DFT results

Sc6TiS8 in #225; HSE06; calculated band gap: 0.0 eV
SrYb2O4 in Pnma; HSE06; calculated band gap: 4.5 eV
Cs3H2I in P-3m1; r2SCAN+rVV10; calculated band gap: 3.0 eV
Na4SeO5 in #79; HSE06; calculated band gap: 3.4 eV
CaPbSe2 in #123; HSE06; calculated band gap: 1.0 eV
Mo3SeBr7 in #156; HSE06; calculated band gap: 2.1 eV
NaCaHoH6 in #174; HSE06 (remark: 4f levels left out); calculated band gap: 4.2 eV
Rb2MgSnTe4 in #121; HSE06; calculated band gap: 1.8 eV
NbZn3Ga3 in #166; r²SCAN; calculated band gap: 0.0 eV
RbK2CdF5 in #71; r²SCAN; calculated band gap: 5.0 eV
Rb3TaCl2F6 in #12; HSE06; calculated band gap: 5.0 eV
CePuO4 in #166; HSE06; calculated band gap: 2.5 eV
CsAu(NH3) in #15; HSE06; calculated band gap: 1.1 eV
BaLa4Mn5O15 in #12; HSE06; calculated band gap: 0.0 eV
Sr4TiN4 in P-1; HSE06; calculated band gap: 1.9 eV
Am2Ge2O7 in Fd-3m; HSE06; calculated band gap: 2.1 eV
ZnGaSnSb3 in #44; HSE06; calculated band gap: 0.3 eV
La4CO2S in #10; HSE06; calculated band gap: 0.0 eV
BaAu2Ge in #119; HSE06; calculated band gap: 0.0 eV
Sc2SeS2 in #71; HSE06; calculated band gap: 2.1 eV
ordered Hg0.5Cd0.5Se in #115; HSE06; calculated band gap: 0.6 eV
EuS in Pm-3m; HSE06; calculated band gap: 0.7 eV [experiment: EuS (Fm-3m): optical gap = 1.65 eV (298 K, absorption threshold, optical absorption)]
Rb3YAc2S6 in #12; r2SCAN+rVV10; calculated band gap: 3.0 eV
FeRh4PdGa2 in P4/mmm; HSE06; calculated band gap: 0.0 eV
Ti3Cr2Ga6 in Pmmn; HSE06; calculated band gap: 0.0 eV
Pu2TeF4 in #166; HSE06; calculated band gap: 1.4 eV
SiH in #164; r2SCAN+rVV10; calculated band gap: 2.2 eV
Ag2CdSiO4 in #82; GW (G0W0@HSE06); calculated band gap: 2.1 eV
Sr6BiAl(BO3)6 in #148; HSE06; calculated band gap: 5.6 eV
DyCu3S3 in R-3; HSE06 (remark: 4f levels left out); calculated band gap: 2.2 eV [experiment: DyCu3S3 (trigonal, P-3): band gap = 1.6 eV (conductivity)]
LaPtSn in P-62m; r²SCAN; calculated band gap: 0.0 eV
C8H10O3 in #2; HSE06; calculated band gap: 4.4 eV